DFT results

cymene adsorbed on Ru(0001), cymene: p-cymene by rev-vdW-DF2 -> nearest surface Ru distance from adsorbate C 2.14 Å, nearest surface Ru distance from adsorbate H 1.87 Å, d_max(C-C) within the adsorbate 1.53 Å, C-H bond length of the adsorbed species 1.17 Å